Task: estimate the HSE06 hybrid DFT result for MoIr3 (P63/mmc) (remark: doubtful: it includes the strain energy of another functional's geometry).
Answer: formation enthalpy -0.39 eV/atom

Task: estimate the PET-MAD-S 1.6 (machine-learned potential) result for orthorhombic Li2NaS2Se2V (Cmm2, No. 35).
Answer: formation enthalpy -1.19 eV/atom